Calculated properties

Crystal; Space group; System; Method; Remark; Result
(10-14)[1-210] symmetric tilt grain boundary of hcp Ti; -; -; LDA + Landauer transport; "the same calculation in r2SCAN missed its lab check; its magnetic state is unsure"; "resistance-area product 2.25 fΩ m²; average electron reflection coefficient 61.4 %; ballistic Landauer conductance per unit area 0.2734 ×10¹⁵ S/m²"
unimolecular decomposition of FNO2(g) to FNO(g) and O(g); -; -; ωB97M-V//ωB97X-D3(BJ); not checked against measurements; bond strength (BDE, 0 K) 2.86 eV
monoclinic HfO2; P21/c; C on O's site next to interstitial H, charge +3, on the O site with 3 Hf at 2.04 to 2.14 Å, atom: Hf with 6 O at 2.04 to 2.17 Å and 1 C at 2.35 Å, 2.2 Å from the defect; r2SCAN meta-GGA; -; "QTAIM atomic charge of Hf in the ground state 2.57 e; Hf Bader charge variation ΔQ with respect to the perfect lattice -0.08 e"
HfAg; P4/nmm; -; r2SCAN + Boltzmann transport with electron-phonon scattering; this method missed its lab check; "phonon-limited electrical resistivity along a at 295 K 14.8 micro-ohm cm; ρ_c(295 K), phonon-limited 21.8 micro-ohm cm; phonon-limited electrical resistivity at 295 K from the direction-averaged conductivity 16.6 micro-ohm cm; electron mean free path λ at 295 K, from the ρλ product and the phonon-limited resistivity 8.34 nm"
gallium(III) antimonide; -; F replacing Sb, charge state 0, optimized geometry with off-center F, similar to an interstitial-vacancy complex; HSE06 (partly with r2SCAN force constants) + T-matrix and Boltzmann transport; "the same calculation in r2SCAN missed its lab check; from a small supercell, whose images affect the defect strongly"; "threshold defect concentration (10% decrease in lattice thermal conductivity κ_lat, 300 K) 2.6e+18 cm^-3; threshold defect concentration (50% decrease in lattice thermal conductivity κ_lat, 300 K) 3.7e+19 cm^-3"
amorphous Al2O3 film surface with an areal OH density of 7.2/nm²; -; "MoCl5 adsorbed on a full inhibitor layer of hexafluoroacetylacetone (enol) (bound by Hhfac + OH* → C5HO2F6* + H2O; 2.7 per nm²), less one molecule per cell,, A = 1.11 nm², P = 10 Pa"; transition-state theory on optB88-vdW//r2SCAN+rVV10; "not checked against measurements; one patch of a glass that a learned potential made; the slab has a lower form; with estimated vibrations"; log10 of the equilibrium fractional coverage of the molecular (non-dissociated) precursor state at 400 °C, ignoring its reactions -7.0
surface product of Ru(tmm)(CO)3 + O-H* → O-Ru(CO)3(tmm·H)* on a-Ta2O5 with 4.7 OH sites per square nanometer; -; reaction Ru(CO)3(tmm·H)* + H2 → RuH(CO)3(tmm·H)* + H* (with that H on an atom that held the fragment, and then RuC7H8O3 leaves to the gas), 1.27 nm² surface unit cell; HSE06-D3(BJ)//r2SCAN+rVV10; "not checked against measurements; one patch of a glass that a learned potential made; the slab has a lower form"; "activation barrier from the adsorbed state 1.07 eV; E_TS − E(separated reactants) 0.75 eV; ΔE_r for forming the adsorbed products from the non-interacting reactants -1.05 eV; reaction energy to the fully separated products, referenced to the separated reactants 0.22 eV; desorption energy of the gaseous by-product 1.27 eV"
gaseous InH2(NEtMe); -; name: (ethylmethylamido)dihydridoindium; CCSD(T)//ωB97X-D3(BJ); not checked against measurements; "ionisation energy (vertical) 7.92 eV; first adiabatic ionization energy 7.41 eV; adiabatic electron affinity (EA_a) 0.46 eV; vertical electron detachment energy of the anion 1.17 eV"
CaCu2P2; I4/mmm; r2SCAN structure; PBEsol + Boltzmann transport with a constant relaxation time; "the same calculation in r2SCAN missed its lab check on Hall coefficients for a constant mean free path; the mean Hall coefficient's sign depends on the scattering that is assumed"; "295 K ordinary Hall coeff. (low field, B along a, − for electrons, + for holes) 6.91 ×10⁻¹⁰ m³/C; low-field ordinary Hall coefficient R_H at 295 K for B ∥ c -2.52 ×10⁻¹⁰ m³/C; orientation-averaged normal Hall coefficient at 295 K (low field, negative for n-type conduction) 3.77 ×10⁻¹⁰ m³/C"
wurtzite-phase AlN in which 4.17% vacancies on the cation sublattice are compensated by 4.17% vacancies on the nitrogen sublattice; -; no external stress, supercell composition Al46N46, one polar domain; r2SCAN+rVV10; -; "elastic modulus C11 350 GPa; elastic modulus C12 131 GPa; elastic modulus C13 98 GPa; elastic modulus C33 306 GPa; elastic modulus C44 104 GPa"
amorphous oxide with a metal composition of In:Ga:Zn = 2:1:1; -; "O atom (neighbours Zn at 1.99 Å (which has 4 O), In at 2.08 Å (5 O), In at 2.08 Å (5 O); 2.75 Å from the defect) at an O vacancy (charge 0; the missing O was bonded to 1 In and 2 Ga; nearest metals Ga at 1.6 Å, Ga at 1.6 Å, In at 2.1 Å, Zn at 3.2 Å and In at 3.2 Å)"; r2SCAN ΔSCF; "not checked against measurements; a learned potential made the glass"; XPS chemical shift ΔE_b of the O 1s level relative to its mean in the defect-free film -0.12 eV
amorphous In2O3; -; In atom (bonded to 4 O at 2.03 to 2.08 Å), defect-free, quenched sample 2; LAK on r2SCAN geometries; "such values missed their lab check, which had only other elements; a learned potential made the glass"; nuclear quadrupole interaction constant C_Q(¹¹⁵In) 291 MHz